First-principles data

According to PBEsol on HSE06 geometries, the carbon–sulfur complex ($\mathrm{C_{Si}}$–$\mathrm{S_{C}}$) in 4H-silicon carbide (4H polytype, charge +1, spin 1/2, on the hexagonal site of C and the quasi-cubic site of Si, about Cs symmetry, nucleus: Si with 4 C at 1.87 to 1.90 Å, 2.63 Å from the atom with the most spin) (remark: the isotropic part lacks core polarization) has an isotropic part of the ²⁹Si hyperfine tensor of -28.4 MHz and a ²⁹Si dipolar hyperfine coupling T (A∥ = a$_{iso}$ + 2T) of -1.70 MHz.
According to hybrid DFT (HSE06), a Ga atom (bonded to 1 H at 1.82 Å and 4 N at 1.98 to 2.06 Å; bonded to the added H; 3.4 Å into the GaN from the interface at the Ga face (0001) of GaN) at interstitial H (charge -1; 2.7 Å into the GaN from the interface at the Ga face (0001) of GaN) in a stack of Al$_2$O$_3$ on (0001) GaN (remark: one small model of the interface; the glass has partly ordered) has a ground-state Ga partial charge from intrinsic atomic orbitals of 0.81 e.
According to PBEsol ΔSCF on r2SCAN+rVV10 geometries, a surface O atom (bonded to H and Zn, and to Si of the adsorbate; donating an H bond to O; 0.6 Å above the adsorbate-free surface's top heavy atom) beside intact adsorbed Si2H6 on hydroxyl-terminated wurtzite ZnO(0001) with bridging OH at a surface density of 5.6 nm⁻² (at a coverage of 0.92/nm²) (remark: its lab check passed, but had no case like this; the slab has an unscreened polarization field; the slab's own field lowers the top's lines by roughly 0.2 eV against the substrate's; at best metastable, as a reacted form is lower; a bond of the surface opens) has a BE(O 1s) relative to E$_{vac}$ of the surface prior to adsorption (single-line experimental calibration) of 534.77 eV and an O 1s chemical shift referenced to the substrate's own O 1s line of 1.25 eV.
At the HSE06 on r2SCAN geometries level, an O atom (bonded to 1 In and 3 Ga at 1.85 to 2.42 Å) in a-In-Ga-O (cation ratio In:Ga = 1:1) (quenched structure 5, no defects) (remark: such values missed their lab check; a learned potential made the glass) shows a ¹⁷O NMR quadrupolar coupling parameter C_Q of 3.64 MHz.